DFT results

When the bond scission of adsorbed SiI₂OH that gives SiI₂* and OH* on the Si-terminated (110) surface of Mo₃Si is calculated with r²SCAN+rVV10//rev-vdW-DF2 (remark: not checked against measurements), the reaction energy (each species adsorbed separately) is 0.54 eV.
When the reaction Al(N(CH3)2)2(Cp)* → Al(N(CH3)2)2* + (Cp)* on Al-terminated Al3Ti(110) is calculated with optB88-vdW//rev-vdW-DF2 (remark: this method puts whole depositions too far uphill), the reaction energy (each species adsorbed separately) is -0.20 eV.
When the reaction aniline → NHPh* + H* (by N-H scission) on Co(0001) with 1 ML of H in fcc hollow sites (0.84 nm² periodic slab model) is calculated with r²SCAN+rVV10 (remark: not checked against measurements), the reaction energy (from the separated reactants to the adsorbed products) is 1.26 eV.
We ran HSE06-D3(BJ)//r²SCAN+rVV10 with a CCSD(T) cluster correction on the etch step (*Si)Si(OH)3 + H2O(g) + NH3(g) → *SiH + NH3(g) + Si(OH)4(g) (H2O breaking the last Si-Si back bond, with NH3 as the proton's relay; once the site has reacted with 2 H2O) on Si(111), with one H on each top Si atom (1.15 nm² cell) (remark: not checked against measurements; may include the relief of strain in an etched pit) and found that its reaction energy (from the separated reactants to the separated products) is -1.44 eV, its reaction energy (from the separated reactants to the adsorbed products, before desorption) is -2.05 eV and its desorption energy of both gaseous products is 0.60 eV.
When the reaction Ru(EtCp)2 → C14H17Ru* + H* (by C-H scission; Ru(EtCp)2 = bis(ethylcyclopentadienyl)ruthenium) at a full inhibitor layer of ethanol (bound by EtOH → C2H5O* + ½ H2; 5.7 per nm²), less one molecule per cell, on clean Ru(0001) surface (1.57 nm² periodic slab model) is calculated with optB88-vdW//r²SCAN+rVV10 (remark: not checked against measurements; the inhibitors move aside, over an unknown barrier), the reaction energy (from the separated reactants to the adsorbed products) is -0.06 eV.
We ran rev-vdW-DF2 on the reaction SiF* + H* → HF* + Si* on Si-terminated Mo5Si3(110) (remark: not checked against measurements) and found that its reaction energy (each species adsorbed separately) is 1.98 eV.
When the reaction O-H* + HfCp(NMe2)3 → O-Hf(C5H5)(NMe2)2* + HNMe2 (HfCp(NMe2)3 = (cyclopentadienyl)tris(dimethylamido)hafnium) at a full inhibitor layer of pivalic acid (bound by tBuCOOH + OH* → C5H9O2* + H2O; 2.8 per nm²), less one molecule per cell, on a-SiO₂ with an OH site density of 4.1 sites/nm² (1.45 nm² periodic slab model) is calculated with optB88-vdW//r²SCAN+rVV10 (remark: not checked against measurements; one patch of a glass that a learned potential made; the separated products may be too high; the slab has a lower form), the reaction energy (from the separated reactants to the separated products) is -1.03 eV.
We ran optB88-vdW//rev-vdW-DF2 on the reaction Al(Cp)* → Al* + (Cp)* on Al-terminated Al3Ta(110) (remark: this method puts whole depositions too far uphill) and found that its reaction energy (each species adsorbed separately) is -0.15 eV.
We ran optB88-vdW//rev-vdW-DF2 on the decomposition of surface-bound SiH₂F to surface-bound SiH₂ and fluorine adatom on Mo(321) (remark: not checked against measurements) and found that its reaction energy (each species adsorbed separately) is -0.37 eV.
We ran RPBE//rev-vdW-DF2 on the reaction ZrCp2* → Zr(cyclo[CCHCHCHCH])(Cp)* + H* on Si-terminated ZrSi2(021) (axes c < a < b) (remark: this method puts whole depositions too far uphill) and found that its reaction energy (each species adsorbed separately) is -0.99 eV.
When the elementary step cyclo[C(CH₂CH₃)CH₂CH₂CH₂CH]* → cyclo[C(CH₂CH₃)CH₂CH₂CHCH]* + H* on the Rh(211) surface is calculated with r²SCAN+rVV10//rev-vdW-DF2 (remark: not checked against measurements; the slab's lower magnetic state isn't used), the reaction energy (each species adsorbed separately) is -0.42 eV.
When the reaction H* + H* → H2(g) (recombinative desorption) at the two atoms of one dimer (Si-H and Si-H) on H-covered Si₀.₇₅Ge₀.₂₅(001)-2×1 (2.41 nm² simulation cell) is calculated with r²SCAN+rVV10 (remark: not checked against measurements; one random arrangement of the alloy), the reaction energy (to the separated products) is 2.18 eV, the reaction energy (to the adsorbed products, before desorption) is 2.14 eV and the desorption energy of the gaseous product is 0.04 eV.